Computed values

| Compound | Space group | System | Functional | Remark | Result | experiment |
|---|---|---|---|---|---|---|
| rock-salt SrTe | #225 | (001) biaxial strain, ε = -0.8% | PBE | - | lowest zone-centre optic mode frequency (negative when imaginary) 109.8 cm-1 | - |
| pyrite-type PdSe<sub>2</sub> | - | biaxially strained by +4.5% in the (001) plane, cell otherwise fixed | rVV10 | - | mean nearest-neighbor separation 2.532 Å; distance from selenium to the closest atom in its first coordination shell 2.468 Å; first-shell Se bond distance (max.) 2.787 Å | - |
| indium selenide (In<sub>4</sub>Se) | #114 | - | PBEsol | - | density of states N(E) averaged over approximately E<sub>F</sub> ± 0.2 eV 0.498 states/eV per atom | - |
| magnesium zinc oxide (MgZn<sub>3</sub>O<sub>4</sub>) | #160 | - | PBEsol | - | cell volume per atom 11.9 Å³/atom | - |
| Ti | #191 | - | LDA | doubtful: it includes the strain energy of another functional's geometry | total energy relative to the hexagonal close-packed (A3) phase -22.54 meV atom⁻¹ | - |
| platinum nitride (Pt<sub>3</sub>N) | #182 | lattice parameters set to Ni<sub>3</sub>N values | PBEsol | - | mean nearest-neighbor separation 1.885 Å; mean distance d<sub>avg</sub> of the 2 nearest atoms from the Pt site 1.885 Å | - |
| GeSi2O6 | C2 | -4.5% biaxial strain in the (001) plane | PBEsol | - | a-axis length 8.270 Å; b 4.701 Å; c-axis lattice parameter 5.597 Å; D<sub>calc</sub> 3.430 g/cc; mean nearest-neighbor separation 1.637 Å; distance from silicon to the closest atom in its first coordination shell 1.621 Å | - |
| scandium gallium oxide (ScGaO<sub>3</sub>) | #8 | - | PBE | - | cell volume per atom 11.7 Å³/atom | - |
| SrCaCu2O4 | I4/mmm | +1% biaxial strain in the (001) plane, other dimensions held | PBE | doubtful | mean in-plane stress (negative in compression) 3.693 GPa | - |
| MnFe<sub>2</sub>CoNi<sub>8</sub> intermetallic | #25 | (010) biaxial strain, ε = +0.8% | PBE | - | first-shell Co bond distance (max.) 2.559 Å; out-of-plane strain normal to (010) -0.851 % | - |
| bismuth gallium oxide (BiGaO<sub>3</sub>) | #194 | - | HSE06@PBE | - | calculated band-gap energy 2.52 eV | - |
| calomel (HgCl) | - | - | r²SCAN+rVV10 | doubtful: it includes the strain energy of another functional's geometry | E<sub>form</sub> -0.71 eV per atom | formation enthalpy = -131.9 kJ/mol (298 K) |